crystal  space group  system  theory  result
monoclinic Ta<sub>3</sub>Nb<sub>2</sub>Ru  C2/m, no. 12  -  r²SCAN  bulk modulus 215 GPa
tetragonal Co<sub>3</sub>Pd<sub>5</sub>  P4/mmm, no. 123  -  r²SCAN  bulk modulus 186 GPa
monoclinic Ti<sub>6</sub>C<sub>3</sub>O<sub>2</sub>  C2/m, no. 12  (001) face  r²SCAN  work function 4.2 eV
monoclinic Ag<sub>2</sub>HgGeS<sub>4</sub>  Pc, no. 7  (100) face  r²SCAN  surface energy 0.3 J/m2